Ge5P6 in C2/m; hybrid DFT (HSE06); theoretical lowest direct bandgap 1.63 eV; ρ_calc 3.21 g/cm³; energy relative to competing phases 11 meV per atom